Crystal, System, Method, Remark, Result
amorphous ternary oxide containing indium and zinc in a mole ratio of 1 to 2, "O atom (bonded to 2 In and 2 Zn; 3.57 Å from the defect) at interstitial H (charge -1; as H on metal; nearest metals Zn at 1.6 Å, In at 1.8 Å, Zn at 2.4 Å, Zn at 2.9 Å and Zn at 3.1 Å)", r2SCAN, such values missed their lab check; a learned potential made the glass; usually not the lowest form at this charge, C_Q(¹⁷O) 1.19 MHz; EFG asymmetry parameter η 0.79
amorphous In-Ga-Zn oxide (In:Ga:Zn = 4:1:1), "O atom (bonded to 4 In; 2.92 Å from the defect) at an O vacancy with one H 4.2 Å away (charge -1; as H on metal; the missing O was bonded to 1 In and 2 Ga; the metals nearest to the vacant site are Zn at 1.7 Å, In at 1.8 Å, In at 2.3 Å, In at 2.4 Å and Ga at 3.5 Å)", LAK on r²SCAN geometries, "such values missed their lab check; a learned potential made the glass; metals trap two of the electrons, and in HSE06 such forms are almost never as stable as charge +1", C_Q(¹⁷O) 1.92 MHz
amorphous In-Ga-Zn oxide (In:Ga:Zn = 2:3:1), "O atom (bonded to 3 In and 1 Zn; 3.35 Å from the defect) at an O vacancy (charge 0; the missing O was bonded to 2 In, 1 Ga and 1 Zn; nearest metals Zn at 1.4 Å, In at 1.8 Å, In at 2.3 Å, Ga at 2.7 Å and Ga at 3.8 Å)", LAK on r²SCAN geometries, such values missed their lab check; a learned potential made the glass, C_Q(¹⁷O) 1.24 MHz
non-crystalline In2O3, "O atom (bonded to 3 In; 1.76 Å from the defect) at interstitial H (charge -1; as a hydroxyl; nearest metals In at 2.4 Å, In at 2.6 Å, In at 2.6 Å, In at 2.9 Å and In at 2.9 Å)", r2SCAN, "such values missed their lab check; a learned potential made the glass; it may ionize in a larger cell; metals trap two of the electrons, and in HSE06 such forms are almost never as stable as charge +1; includes a lasting rearrangement of the glass", C_Q(¹⁷O) 5.21 MHz; EFG asymmetry parameter η 0.17
amorphous ternary oxide containing indium and gallium in a mole ratio of 1 to 2, "O atom (bonded to 1 In and 2 Ga at 1.86 to 2.06 Å), quenched, defect-free, sample ID 6", r²SCAN with semicore states, such values missed their lab check; a learned potential made the glass, C_Q(¹⁷O) 5.34 MHz
amorphous Ga-Zn oxide (Ga:Zn = 1:1), "O atom (bonded to 1 Ga and 3 Zn; 2.95 Å from the defect) at an O vacancy holding two H (charge +2; as one H on metal and a hydroxyl; the missing O was bonded to 2 Ga and 1 Zn; nearest metals Ga at 1.8 Å, Zn at 2.2 Å, Ga at 2.9 Å, Zn at 3.1 Å and Ga at 3.2 Å)", r2SCAN, such values missed their lab check; a learned potential made the glass, C_Q(¹⁷O) -1.97 MHz; EFG asymmetry parameter η 0.88
amorphous oxide with a metal composition of In:Ga:Zn = 1:3:6, "O atom (bonded to 1 In, 1 Ga and 2 Zn; 3.69 Å from the defect) at interstitial H (charge +1; as a hydroxyl; nearest metals Ga at 2.4 Å, Ga at 2.5 Å, Zn at 2.6 Å, Zn at 2.7 Å and Ga at 2.9 Å)", LAK on r²SCAN geometries, such values missed their lab check; a learned potential made the glass, C_Q(¹⁷O) 4.51 MHz
amorphous oxide with a metal composition of In:Ga:Zn = 1:1:4, "O atom (bonded to 2 Ga and 2 Zn; 3.65 Å from the defect) at an O vacancy with one H 3.0 Å away (charge -1; as H on metal; the missing O was bonded to 1 In and 2 Zn; the metals nearest to the vacant site are In at 1.5 Å, Zn at 1.7 Å, Zn at 2.6 Å, Ga at 3.1 Å and Zn at 3.1 Å)", r2SCAN, "such values missed their lab check; a learned potential made the glass; metals trap two of the electrons, and in HSE06 such forms are almost never as stable as charge +1", C_Q(¹⁷O) -3.51 MHz; EFG asymmetry parameter η 0.81
amorphous In-Ga-Zn oxide (In:Ga:Zn = 3:1:1), "O atom (bonded to 3 In and 1 Ga; 2.84 Å from the defect) at an O vacancy holding one H (charge -1; as H on metal; the missing O was bonded to 4 In; nearest metals In at 2.2 Å, In at 2.3 Å, In at 2.5 Å, In at 2.6 Å and Ga at 3.5 Å)", LAK on r²SCAN geometries, "such values missed their lab check; a learned potential made the glass; it may ionize in a larger cell; metals trap two of the electrons, and in HSE06 such forms are almost never as stable as charge +1", C_Q(¹⁷O) -2.70 MHz
non-crystalline Ga2O3, "O atom (bonded to 4 Ga; to 3 Ga without the defect; 2.59 Å from the defect) at an O vacancy holding two H (charge 0; as two H on metals; the missing O was bonded to 3 Ga; nearest metals Ga at 1.8 Å, Ga at 1.9 Å, Ga at 2.0 Å, Ga at 2.8 Å and Ga at 3.2 Å)", LAK on r²SCAN geometries, such values missed their lab check; a learned potential made the glass, C_Q(¹⁷O) -3.87 MHz
amorphous In-Ga-Zn oxide (In:Ga:Zn = 1:2:1), "O atom (bonded to 3 Ga; 3.22 Å from the defect) at interstitial H (charge -1; as H on metal; nearest metals Ga at 1.6 Å, Ga at 2.7 Å, Ga at 2.9 Å, Zn at 3.2 Å and Zn at 3.4 Å)", LAK on r²SCAN geometries, such values missed their lab check; a learned potential made the glass; usually not the lowest form at this charge, C_Q(¹⁷O) 5.43 MHz
amorphous ternary oxide containing indium and gallium in a mole ratio of 1 to 5, "O atom (bonded to 2 In and 1 Ga; 3.99 Å from the defect) at interstitial H (charge -1; as H on metal; nearest metals Ga at 1.5 Å, In at 2.3 Å, Ga at 2.3 Å, Ga at 3.5 Å and Ga at 3.5 Å)", HSE06 on r²SCAN geometries, such values missed their lab check; a learned potential made the glass; usually not the lowest form at this charge; includes a lasting rearrangement of the glass, C_Q(¹⁷O) 4.10 MHz
amorphous In-Zn oxide (In:Zn = 1:5), "O atom (bonded to 4 Zn; 3.46 Å from the defect) at an O vacancy (charge +2; the missing O was bonded to 4 Zn; nearest metals Zn at 2.0 Å, Zn at 2.1 Å, Zn at 2.3 Å, Zn at 2.5 Å and Zn at 3.3 Å)", r2SCAN, such values missed their lab check; a learned potential made the glass; includes a lasting rearrangement of the glass, C_Q(¹⁷O) -2.94 MHz; EFG asymmetry parameter η 0.05
amorphous oxide with a metal composition of In:Ga:Zn = 5:1:3, "O atom (bonded to 3 In; 2.66 Å from the defect) at an O vacancy with one H 3.0 Å away (charge -1; as H on metal; the missing O was bonded to 1 Ga and 2 Zn; the metals nearest to the vacant site are Ga at 1.6 Å, Zn at 1.7 Å, Zn at 2.0 Å, Zn at 3.0 Å and Zn at 3.2 Å)", r2SCAN, "such values missed their lab check; a learned potential made the glass; it may ionize in a larger cell; metals trap two of the electrons, and in HSE06 such forms are almost never as stable as charge +1", C_Q(¹⁷O) 4.72 MHz; EFG asymmetry parameter η 0.73
amorphous oxide with a metal composition of In:Ga:Zn = 3:2:1, "O atom (bonded to 2 In and 1 Zn; 3.57 Å from the defect) at an O vacancy holding one H (charge -1; as H on metal; the missing O was bonded to 1 In, 2 Ga and 1 Zn; nearest metals Ga at 1.8 Å, Ga at 2.2 Å, In at 2.5 Å, Ga at 3.0 Å and Zn at 3.2 Å)", r2SCAN, "such values missed their lab check; a learned potential made the glass; it may ionize in a larger cell; metals trap two of the electrons, and in HSE06 such forms are almost never as stable as charge +1; includes a lasting rearrangement of the glass", C_Q(¹⁷O) 4.81 MHz; EFG asymmetry parameter η 0.34
amorphous ternary oxide containing gallium and zinc in a mole ratio of 2 to 1, "O atom (bonded to 2 Ga and 2 Zn; 3.01 Å from the defect) at an O vacancy (charge 0; the missing O was bonded to 2 Ga and 1 Zn; nearest metals Ga at 1.5 Å, Ga at 1.6 Å, Zn at 1.6 Å, Zn at 3.7 Å and Ga at 3.8 Å)", HSE06 on r²SCAN geometries, such values missed their lab check; a learned potential made the glass, C_Q(¹⁷O) 5.02 MHz
low-density amorphous structure of InGaZnO4 at 5.53 grams per cubic centimetre, "O atom (bonded to 2 Ga and 1 Zn; 3.31 Å from the defect) at two interstitial H from a split H2 (charge 0; as one H on metal and a hydroxyl; the metals nearest to either H are Zn at 1.7 Å, Zn at 1.7 Å, Zn at 2.3 Å, Ga at 2.4 Å and Ga at 2.6 Å)", HSE06 on r²SCAN geometries, such values missed their lab check; a learned potential made the glass, C_Q(¹⁷O) 5.74 MHz
amorphous In-Ga oxide (In:Ga = 2:1), "O atom (bonded to 2 In and 1 Ga; 3.63 Å from the defect) at an O vacancy holding two H (charge 0; as two H on metals; the missing O was bonded to 1 In and 2 Ga; nearest metals Ga at 1.9 Å, Ga at 2.0 Å, In at 2.5 Å, In at 3.1 Å and In at 3.3 Å)", r2SCAN, such values missed their lab check; a learned potential made the glass, C_Q(¹⁷O) 5.84 MHz; EFG asymmetry parameter η 0.22
amorphous In-Ga-Zn oxide (In:Ga:Zn = 1:3:2), "O atom (bonded to 2 Ga and 1 Zn; 2.70 Å from the defect) at an O vacancy (charge 0; the missing O was bonded to 1 In and 2 Ga; nearest metals Ga at 1.8 Å, In at 1.8 Å, Ga at 2.8 Å, Ga at 3.3 Å and Zn at 3.3 Å)", LAK on r²SCAN geometries, such values missed their lab check; a learned potential made the glass, C_Q(¹⁷O) 5.29 MHz
amorphous In-Zn oxide (In:Zn = 5:1), "O atom (neighbours In at 2.10 Å (which has 5 O), In at 2.22 Å (6 O), In at 2.28 Å (6 O), In at 2.31 Å (5 O); 2.45 Å from the defect) at an O vacancy holding one H (charge +1; as H on metal; the missing O was bonded to 3 In and 1 Zn; nearest metals In at 1.8 Å, In at 2.0 Å, Zn at 2.2 Å, In at 2.4 Å and In at 3.4 Å)", HSE06 on r²SCAN geometries, "such values missed their lab check; a learned potential made the glass; includes a lasting rearrangement of the glass; the sign means little, as η is near 1", C_Q(¹⁷O) 1.42 MHz; EFG asymmetry parameter η 0.81
amorphous Ga-Zn oxide (Ga:Zn = 5:1), "O atom (bonded to 3 Ga at 1.80 to 2.12 Å), defect-free, quenched sample 7", r²SCAN with semicore states, such values missed their lab check; a learned potential made the glass, C_Q(¹⁷O) 4.76 MHz
amorphous ternary oxide containing gallium and zinc in a mole ratio of 1 to 2, "O atom (bonded to 1 Ga and 3 Zn; 3.97 Å from the defect) at an O vacancy holding one H (charge +1; as H on metal; the missing O was bonded to 1 Ga and 3 Zn; nearest metals Ga at 1.7 Å, Zn at 2.2 Å, Zn at 2.3 Å, Zn at 2.6 Å and Zn at 3.4 Å)", HSE06 on r²SCAN geometries, such values missed their lab check; a learned potential made the glass, C_Q(¹⁷O) 2.91 MHz
amorphous In-Ga-Zn oxide (In:Ga:Zn = 1:1:2), "O atom (bonded to 2 Ga and 1 Zn; 3.97 Å from the defect) at interstitial H (charge -1; as H on metal; nearest metals Zn at 1.6 Å, Ga at 1.7 Å, Ga at 3.5 Å, In at 3.5 Å and In at 3.6 Å)", LAK on r²SCAN geometries, such values missed their lab check; a learned potential made the glass; usually not the lowest form at this charge, C_Q(¹⁷O) 4.48 MHz
amorphous ternary oxide containing gallium and zinc in a mole ratio of 1 to 5, "O atom (bonded to 1 Ga and 3 Zn; 3.81 Å from the defect) at interstitial H (charge -1; as H on metal; nearest metals Zn at 1.6 Å, Zn at 1.8 Å, Zn at 3.0 Å, Zn at 3.0 Å and Zn at 3.2 Å)", HSE06 on r²SCAN geometries, such values missed their lab check; a learned potential made the glass; usually not the lowest form at this charge, C_Q(¹⁷O) -2.59 MHz